DFT results

α-cristobalite SiO2(101) with 4.9 single silanols per nm², reaction O-SiH3* + H2Se → O-SiH2(SeH)* + H2 (co-reactant's ligand exchange; following O-H* + SiH3(NiPr2) → O-SiH3* + HNiPr2; the grafted Si is bonded to one O of the surface), 1.63 nm² cell; HSE06-D3(BJ)//r2SCAN+rVV10; calculated electronic gap of the thin slab model with its surface states prior to the reaction step: 7.51 eV; ε_HOMO of the starting slab relative to the vacuum level: -8.85 eV; lowest unoccupied eigenvalue of the slab prior to the step (E_vac = 0): -1.34 eV; calculated band gap Eg of the thin slab with surface states at the transition-state geometry: 5.04 eV; calculated energy gap of the reacted thin slab including surface states once any gaseous product has left: 5.93 eV; position of the slab's highest filled level on the vacuum scale following the reaction and release of any volatile product: -7.25 eV
Ge(100)-(2×1):H with one H per dimer atom, etch step (*Ge)2GeF2 + HF(g) + NH3(g) → (*Ge)GeF3 + *GeH + NH3(g) (HF breaking the Ge-Ge back bond, with NH3 as the proton's relay; once the site has reacted with 1 HF), 1.28 nm² cell; HSE06-D3(BJ)//r2SCAN+rVV10 (remark: its k-points omit Γ, so the gap may be too wide); calculated thin-slab bandgap (before the etch step, surface states included): 1.84 eV; position of the slab's highest filled level prior to reaction, with the vacuum level set to zero: -5.46 eV; vacuum-referenced lowest unoccupied eigenvalue of the slab prior to the step: -3.62 eV; calculated thin-slab E_gap incl. surface states after reaction and desorption of any volatile product: 1.85 eV; highest occupied orbital energy ε_HOMO of the slab relative to E_vac (post-step, any volatile product removed): -5.67 eV; lowest unoccupied eigenvalue of the reacted slab, referenced to the vacuum level, with no gas-phase products present: -3.82 eV
β-Si3N4(0001) with 6.0 NH2 and 6.0 NH per nm², reaction N-H* + SiH2(NMe2)2 → N-SiH2(NMe2)* + HNMe2 (first ligand exchange), 1.50 nm² cell; HSE06-D3(BJ)//r2SCAN+rVV10; calculated electronic gap of the thin slab model with its surface states prior to the reaction step: 4.14 eV; ε_HOMO of the starting slab relative to the vacuum level: -4.87 eV; lowest unoccupied eigenvalue of the slab prior to the step (E_vac = 0): -0.73 eV; calculated band gap Eg of the thin slab with surface states at the transition-state geometry: 4.36 eV; calculated energy gap of the reacted thin slab including surface states once any gaseous product has left: 4.26 eV; position of the slab's highest filled level on the vacuum scale following the reaction and release of any volatile product: -5.10 eV
Si0.5Ge0.5(100)-(2×1), with one H on each dimer atom, etch step H(g) → H (on the site's neighbour Ge), with the surface's Ge-Ge parted (the first reaction of H• near the Ge-Ge back bond of (*Ge)(*Si)(*SiH)GeH), near the site: one Ge that starts bonded to Si at 2.38, Ge at 2.44, Ge at 2.44 and Ge at 2.46 Å, 1.22 nm² cell; HSE06-D3(BJ)//r2SCAN+rVV10 (remark: its k-points omit Γ, so the gap may be too wide; one random arrangement of the alloy); calculated thin-slab bandgap (before the etch step, surface states included): 2.07 eV; position of the slab's highest filled level prior to reaction, with the vacuum level set to zero: -5.26 eV; vacuum-referenced lowest unoccupied eigenvalue of the slab prior to the step: -3.19 eV; calculated thin-slab band gap including surface states with the products adsorbed: 0.94 eV